formula & space group & method & maximum site-projected spin moment [μ_B] \\
\hline
LiFeO$_{3}$ & R$\bar{3}$, No. 148 & r2SCAN meta-GGA & 2.458 \\